Computed values

formula; symmetry; theory; r²SCAN energy gap with spin-orbit interaction [eV]
BaHfSe₃; #2; r2SCAN + SOC; 0.15
TlLa₂AgS₄; #63; r2SCAN + SOC; 1.57
Ga₂SiS; #122; r2SCAN + SOC; 1.66
BiAlTe₃; #11; r2SCAN + SOC; 0.11
BiAsO₄; #141; r2SCAN + SOC; 3.27
AlWO₄; #12; r2SCAN + SOC; 1.37
Ba₂SrWO₆; #148; r2SCAN + SOC; 3.43
C₁₅H₁₂Cl₂N₂O₃; #9; r2SCAN + SOC; 2.55